First-principles data

[RPA@r²SCAN] KSrSCl in R3m: enthalpy of formation = -2.3 eV/atom
[DFT-HSE06] As2 Pb1 Zn1 in No. 160: calculated energy band gap = 0.0 eV
[vdW-DF-cx] Ga1 Si1 Zr6 in No. 187: V/N = 20 Å³/atom
[PBEsol+D3(BJ)] As2 Cd1 Mg1 Rb2 in No. 115: calculated energy band gap = 0.7 eV
[DFT-PBEsol] La1 P2 Y1 in No. 123: mean density of states in a window of roughly ±0.2 eV centred on EF = 0.111 states/eV per atom, isotropic shear modulus μ (Hill approximation) = 52.46 GPa, E_VRH = 129.9 GPa, C11 = 147.4 GPa, C12 = 73.60 GPa, C13 = 26.24 GPa
[DFT-HSE06] Al4 Co1 Ir1 Ti4 in No. 2 (remark: doubtful: the cells may be in different spin or electronic states, so their differences needn't come from the stated change): V/N = 15 Å³/atom
[r²SCAN+D3(BJ)] Ge1 P1 Rb1 in No. 160: enthalpy of formation = -0.3 eV/atom
[PET-OMat-S (machine-learned potential)] Au3 Ca4 Cu1 Ga2 in No. 8: enthalpy of formation = -0.6 eV/atom